DFT results

Q: What does LDA give for hexagonal Fe3 Ga1 Pb2 (space group #191) (remark: doubtful: it includes the strain energy of another functional's geometry)?
A: The ΔHf is 0.25 eV atom⁻¹.

Q: What does HSE06 give for orthorhombic Ag2 Ba1 Se4 Si1 (space group #23)?
A: The calculated band gap is 1.26 eV.
In experiments on Ag2 Ba1 Se4 Si1 (tetragonal, I-42m), the band gap is 1.83 eV.

Q: What does HSE06+BSE give for cubic Ba1 O4 Y2 (space group #227) ((110) biaxial strain, ε = +2.25%)?
A: The index of refraction n at a wavelength of 589 nm accounting for electron-hole attraction is 2.029.

Task: estimate the HSE06 result for cubic Co1 S1 (space group #216).
Answer: DOS within ~0.4 eV of EF 0.839 states/eV per atom and highest Γ-point phonon frequency of the simulation cell 426.0 1/cm

Q: What does PBEsol give for tetragonal Al1 Ge1 Mn2 (space group #107) (+1% [110] uniaxial strain)?
A: The avg. Fermi velocity vF is 1.998 10⁵ m/s, the strain energy per atom is 1.025 meV atom⁻¹ and the uniaxial stress (tension positive) is 2.514 GPa.

Task: estimate the PET-OMAD-S+D3(BJ) (machine-learned potential) result for Be3ZnTe4 (space group P-43m).
Answer: average κL at 300 K 31.58 W m-1 K-1 and mean phonon thermal conductivity κph at 300 K, excluding phonon-isotope scattering 36.08 W m-1 K-1

Task: estimate the HSE06+D3 result for triclinic P1 Se4 Y1 (space group #2) (at 1 GPa) (remark: without LO-TO splitting).
Answer: highest phonon wavenumber at q = 0 (without LO–TO splitting) 491 1/cm

Task: estimate the HSE06 result for rhombohedral Hg1 Pb3 S1 Te3 (space group #160).
Answer: ΔHf -0.36 eV atom⁻¹

Q: What does HISS give for orthorhombic Ag4 Al3 In1 Sc4 (space group #44)?
A: The DOS within ~0.4 eV of EF is 0.467 states/eV per atom and the mixing enthalpy with respect to P-6m2 ScAgIn and P-6m2 ScAgAl is 3.261 meV atom⁻¹.

Task: estimate the r2SCAN result for Sr2Cu (space group I4/mcm).
Answer: density 3.719 g/cm^3, ⟨dNN⟩ 3.335 angstrom, cell parameter a 7.685 angstrom, lattice constant c 7.222 angstrom and avg. NN distance at the Cu site (10 neighbors) 3.391 angstrom

Task: estimate the r2SCAN result for orthorhombic Hf6 Ir1 Mn3 Ni2 (space group #71).
Answer: mean atomic volume 15.9 Å³/atom

Q: What does r2SCAN give for tetragonal Ag2 Sn1 Te4 Zn1 (space group #82)?
A: The min. optical phonon freq. at Γ (imag. as negative) is 29.22 1/cm.